HSE06+D3 run on Ga₂TeS in C2/m, 2D form, 1-layer slab finished: computed band gap = 2.19 eV
hybrid DFT (HSE06) run on Pd₂TiZr in P4/mmm finished: computed band gap = 0.00 eV
hybrid DFT (HSE06) run on InZnPt(110) slab in F-43m, 6.5 Å slab finished: computed band gap = 0.00 eV
PBEsol+DMFT run on WZrMn₂O₈(010) slab in Cmmm, 7.0 Å slab (remark: not the ground state) finished: computed band gap = 2.21 eV
hybrid DFT (HSE06) run on CdAg₂SiSe₂Te₂(110) slab in Fmm2, 9.1 Å slab finished: computed band gap = 1.69 eV
DFT-PBEsol run on Sr₂GeO₄ in I4/mmm finished: computed band gap = 2.86 eV
v2-sregTM run on La2AgCu, (110) film, about 8 Å thick finished: computed band gap = 0.00 eV
DFT-PBEsol run on Pd₂YSb, thin (11-20)-oriented layer, thickness ≈ 11 Å, indices referred to the ordered cell finished: computed band gap = 0.00 eV
r²SCAN+D3(BJ) run on Ta₂CS₂ in C2/m finished: computed band gap = 0.00 eV
DFT (LDA) run on InHf₄C₂Sb in P-6m2 finished: computed band gap = 0.00 eV
DFT (r2SCAN) run on YbBr₂(001) slab in Pbcn, 10.8 Å slab finished: computed band gap = 0.89 eV
DFT (LDA) run on CoCaF₄(001) slab in I4₁/a, 5.5 Å slab finished: computed band gap = 0.40 eV
r²SCAN+SOC run on ZrNi2Al5 in I4/mmm, (100) surface, 4.0 Å film finished: computed band gap = 0.00 eV
r²SCAN+D3(BJ)-ATM run on TiAg2Cu3Al4 in Cm, (010) surface, 4.1 Å film finished: computed band gap = 0.00 eV
DFT-PBEsol run on Ag₃KF₆ in Cmmm finished: computed band gap = 0.00 eV
hybrid DFT (HSE06) run on TaCs₂Br₂I₄(110) slab in C2/m, 6.4 Å slab finished: computed band gap = 0.00 eV